First-principles data

## OH-terminated amorphous SiO2 (4.1 OH nm⁻²), (cyclopentadienyl)tris(dimethylamido)hafnium adsorbed on a full inhibitor layer of trimethoxy(propyl)silane (bound by Si(nPr)(OMe)3 + H* → SiC5H13O2* + CH4O; 2.8 per nm²), less one molecule per cell,, A = 1.45 nm² per cell
transition-state theory on HSE06-D3(BJ)//r2SCAN+rVV10 results
remark: not checked against measurements; one patch of a glass that a learned potential made; the adsorbed precursor has a lower state, perhaps behind a barrier; the slab has a lower form; with estimated vibrations
Arrhenius activation energy of molecular desorption (250 °C): 0.84 eV
log10 of the rate constant of molecular desorption in s⁻¹ (150 °C): 9.0
log10 of the rate constant of molecular desorption in s⁻¹ (250 °C): 11.0
log10 of the rate constant of molecular desorption in s⁻¹ (350 °C): 12.3